Task: estimate the ωB97M-V//r2SCAN+rVV10 result for the etch step (*O)SiF3 + CH3F(g) → *OCH3 + SiF4(g) (CH3F breaking the last Si-O back bond; once the site has reacted with 2 HF) on α-cristobalite SiO2(101) with 4.9 F per nm² (1.63 nm² cell) (remark: not checked against measurements).
Answer: adsorption energy before reaction (negative if bound) -0.43 eV, reaction energy at infinite separation of both reactants and products -0.24 eV, reaction energy from the separated reactants to the adsorbed products, before desorption -0.43 eV and desorption energy of the product molecule 0.20 eV

Task: estimate the r2SCAN+rVV10 result for an isolated Cu adatom on the bare TaC(100) surface (remark: this method missed its lab check on metal adatoms).
Answer: adsorption energy relative to the free atom (negative = bound) -2.527 eV

Task: estimate the harmonic transition-state theory on r2SCAN+rVV10//rev-vdW-DF2 result for *HfCl₄ + *H → *HfCl₃ + *HCl on the mixed Hf/N-terminated HfN(100) surface (remark: the same calculation in rev-vdW-DF2 missed its lab check on barriers; the program warned about an electronic state; freeing the products takes more than this barrier; probably too high; only an estimate, as no saddle converged; a reactant or product has no intact minimum).
Answer: lg(kf/s⁻¹) at 200 °C, site-normalised, unit coverages -19.5, lg(kf/s⁻¹) at 300 °C, site-normalised, unit coverages -13.5 and lg(kf/s⁻¹) at 400 °C, site-normalised, unit coverages -9.2

Task: estimate the B2GP-PLYP-D3(BJ)//ωB97X-D3(BJ) result for the gas-phase dissociation RhMeCl2 → RhMeCl + Cl (remark: not checked against measurements; a ground state's spin is unsure).
Answer: bond dissociation energy D_0 2.86 eV

Q: What does r2SCAN+rVV10//rev-vdW-DF2 give for loss of one H atom from adsorbed SiHBr to the surface, forming SiBr* and H*, on Si-terminated TiSi₂ (C54) (111) (remark: not checked against measurements)?
A: The ΔEr (each adsorbed species calculated separately) is 0.11 eV.

Q: What does rev-vdW-DF2 give for SiBr₃ adsorbed on the (10-12) facet of NbSi₂ with Si as the terminating layer (remark: this method missed its lab check; some starts fell apart, so it may be short-lived)?
A: The formation energy E_f with respect to gaseous HBr, SiH₄ and H₂ is -3.48 eV.

Q: What does RPBE + dilute-defect thermodynamics with r2SCAN vibrations give for interstitial Pd in Pd2Si [P-62m] (in an open site, not as a dumbbell, lowest such form found) (remark: not checked against measurements; the vibrations may not be converged with the k-points; the crystal distorts easily, so it may depend on the cell; may be far off, as the crystal is nearly unstable)?
A: The base-10 logarithm of the equilibrium number of defects per lattice site at 400 °C in the stoichiometric compound is -7.8, the log10 of the equilibrium defect concentration per lattice site at 400 °C with 0.2 at.% excess Pd is -5.2 and the log10 of the equilibrium defect concentration per lattice site at 400 °C with 0.2 at.% excess Si is -10.8.

Task: estimate the HSE06 ΔSCF on r2SCAN+rVV10 geometries result for an F atom (in F4H3MoN2; bonded to Mo; accepting 2 H bonds from N; one of 3 alike) of the adsorbed product of the step N-MoF5* + N2H4 → N-MoF4(NHNH2)* + HF (earlier: MoF6 binds at N-H and loses F as HF) on β-Si₃N₄(0001) slab terminated by 6.0 NH₂ and 6.0 NH per square nanometer of surface (surface coverage 0.67 nm⁻²) (remark: not checked against measurements; the product may have lower forms).
Answer: F 1s core-electron binding energy shift (ΔCEBE) relative to F bound to Mo in an isolated MoF₆ molecule -5.94 eV